Calculated properties

Compound & Symmetry & Method & Remark & E$_{form}$ [eV/atom] \\
\hline
RhTi$_3$ & Cmcm & optPBE-vdW & - & -0.4 \\
CaScS2 & R-3m & HSE06 hybrid DFT & doubtful: it includes the strain energy of another functional's geometry & -2.1 \\
Ge$_8$SiC & Imm2 & r2SCAN meta-GGA & - & 0.3 \\
In3GaBi4 & P-43m & r2SCAN meta-GGA & - & -0.1 \\
AlNaCs$_2$Br$_5$F & I4mm & HSE06 hybrid DFT & doubtful: it includes the strain energy of another functional's geometry & -1.9 \\
PdPt$_4$La & P-6m2 & DFT (PBEsol) & - & -0.7 \\
Al$_4$Nb$_2$La & I4/mmm & MACE-MPA-0 (machine-learned potential) & - & -0.4 \\
In$_5$N$_4$As & I-4m2 & PET-OMAD-S (machine-learned potential) & - & 0.0 \\